DFT results

With RPBE//rev-vdW-DF2, we obtain for decomposition of adsorbed CH₃C(O)₂CHCO to adsorbed CH₃C(CH)(O)O and adsorbed CO on the Ir(100) surface an activation barrier relative to the adsorbed reactant of 0.43 eV.
Calculations on CH₂C(CH₂)NH(a) → CH₂C(CH₂)N(a) + H(a) on the Al-terminated (100) face of NiAl with rev-vdW-DF2 (remark: this method missed its lab check) yield an activation barrier relative to the adsorbed reactant of 1.24 eV.
With rev-vdW-DF2, we obtain for the decomposition of surface-bound MoO₂I₂ to surface-bound MoO₂I and I on Mo(321) with 5.4 coadsorbed Si atoms per nm² (1.11 nm² of surface per periodic cell) (remark: this method missed its lab check on clean surfaces' barriers; it may split as it lands) an activation barrier relative to the adsorbed reactant of 0.27 eV.
Calculations on the reaction RhCp(CO)2* → RhCp(CO)* + CO* on Rh(211) precovered with 7.3 CO per nm² (1.78 nm² of surface per periodic cell) with rev-vdW-DF2 (remark: this method missed its lab check on clean surfaces' barriers) yield an activation barrier relative to the adsorbed reactant of 0.14 eV, a transition-state energy referenced to the vapor-phase reactant of -3.34 eV and a ΔΔE_TS (covered − clean, each vs. gas phase) of 1.27 eV.